DFT results

## monoclinic I4 La1 Na1 in P2/m, no. 10
r2SCAN+rVV10 results
mean Na Bader volume: 10.1 Å3
mean La Bader volume: 23.1 Å3
mean I Bader volume: 54.0 Å3

## tetragonal Co1 Ge1 N1 O1 in P4/mmm, no. 123
r²SCAN results
mean Co Bader volume: 9.0 Å3
mean Ge Bader volume: 9.1 Å3
mean O Bader volume: 10.2 Å3
mean N Bader volume: 10.9 Å3

## Zr4AuAs in P4/mcc
r²SCAN results
mean Zr Bader volume: 18.9 Å3
mean Au Bader volume: 25.0 Å3
mean As Bader volume: 22.4 Å3

## C18H13AuFP in P-1
r2SCAN+rVV10 results
mean Au Bader volume: 30.4 Å3
mean C Bader volume: 11.5 Å3
mean P Bader volume: 10.0 Å3
mean H Bader volume: 6.4 Å3
mean F Bader volume: 15.1 Å3

## Cs3SI in Pnma
r2SCAN+rVV10 results
mean Cs Bader volume: 41.6 Å3
mean S Bader volume: 44.3 Å3
mean I Bader volume: 60.9 Å3

## trigonal Ga2 O7 Sb2 Tl2 in P-3m1, no. 164
r²SCAN results
mean Tl Bader volume: 28.6 Å3
mean Ga Bader volume: 9.1 Å3
mean Sb Bader volume: 26.7 Å3
mean O Bader volume: 16.4 Å3

## VCrAlC in P63mc
r²SCAN results
mean V Bader volume: 10.3 Å3
mean Cr Bader volume: 11.0 Å3
mean Al Bader volume: 15.4 Å3
mean C Bader volume: 9.9 Å3

## tetragonal Br2 Co1 O2 Sr2 in I4/mmm, no. 139
r2SCAN+U+rVV10 results
mean Sr Bader volume: 16.9 Å3
mean Co Bader volume: 10.1 Å3
mean O Bader volume: 13.0 Å3
mean Br Bader volume: 32.8 Å3

## TiBi in P63/mmc
r²SCAN results
mean Ti Bader volume: 13.0 Å3
mean Bi Bader volume: 35.0 Å3

## CsBiZn2Br8 in R-3
r2SCAN+rVV10 results
mean Cs Bader volume: 39.4 Å3
mean Bi Bader volume: 22.0 Å3
mean Zn Bader volume: 13.9 Å3
mean Br Bader volume: 37.2 Å3

## monoclinic Na2 Pb3 Te6 Zr1 in C2/m, no. 12
r2SCAN+rVV10 results
mean Na Bader volume: 9.9 Å3
mean Pb Bader volume: 27.6 Å3
mean Zr Bader volume: 15.8 Å3
mean Te Bader volume: 44.0 Å3

## Ca2Sn3 in Cmce
r²SCAN results
mean Ca Bader volume: 16.4 Å3
mean Sn Bader volume: 38.3 Å3

## monoclinic Cs1 Hg1 I5 Sr1 in C2/c, no. 15
r2SCAN+rVV10 results
mean Cs Bader volume: 41.5 Å3
mean Sr Bader volume: 20.7 Å3
mean Hg Bader volume: 28.4 Å3
mean I Bader volume: 56.3 Å3

## trigonal Ag3 Mg4 Rh2 in P-3m1, no. 164
r²SCAN results
mean Mg Bader volume: 5.7 Å3
mean Rh Bader volume: 27.0 Å3
mean Ag Bader volume: 23.2 Å3

## monoclinic In2 Sn1 Sr2 in C2/m, no. 12
r²SCAN results
mean Sr Bader volume: 22.8 Å3
mean In Bader volume: 40.5 Å3
mean Sn Bader volume: 41.4 Å3

## tetragonal Se1 Zr3 in I-4, no. 82
r²SCAN results
mean Zr Bader volume: 19.8 Å3
mean Se Bader volume: 23.6 Å3